DFT results

Q: What does RPBE//rev-vdW-DF2 give for the reaction C2* → 2 C* on Co/Si-terminated CoSi2(110) (remark: the surface itself rearranges)?
A: The activation energy from the adsorbed reactant is 1.69 eV.

Task: estimate the r2SCAN+rVV10 result for (N,N'-diisopropylacetamidinato)copper dimer adsorbed on α-cristobalite SiO2(101) with 4.9 single silanols per nm² (molecularly adsorbed at 0.61 per nm²) (remark: this method missed its lab check).
Answer: E_ads (negative for stable adsorption) -1.64 eV

Task: estimate the LAK on r2SCAN geometries result for an In atom (bonded to 5 O; 3.36 Å from the defect) at interstitial H (charge -1; as a hydroxyl; nearest metals Zn at 2.4 Å, Zn at 2.6 Å, In at 2.8 Å, Zn at 3.2 Å and In at 3.3 Å) in InGaZnO4 in a low-density amorphous state at 5.53 g/cm³ (remark: such values missed their lab check, which had only other elements; a learned potential made the glass; metals trap two of the electrons, and in HSE06 such forms are almost never as stable as charge +1).
Answer: C_Q(¹¹⁵In) 357 MHz

Task: estimate the transition-state theory on ωB97M-V//r2SCAN+rVV10 result for the etch step CH2F2(g) → CH2F (on 1 Hf and 1 O) + F (on 1 Hf) (CH2F2 breaking its C-F bond) on clean (-111) facet of m-HfO2 (cell area 1.31 nm²) (remark: not checked against measurements).
Answer: common logarithm of the reaction frequency per free site in s⁻¹ at 250 °C, gas supplied at 1 Torr -4.6, common logarithm of the reaction frequency per free site in s⁻¹ at 600 °C, gas supplied at 1 Torr -2.0, log10 k_ads→TS (s⁻¹) at 25 °C, adsorbed state as reactant -11.0, log10 k_ads→TS (s⁻¹) at 250 °C, adsorbed state as reactant -0.7 and log10 k_ads→TS (s⁻¹) at 600 °C, adsorbed state as reactant 4.8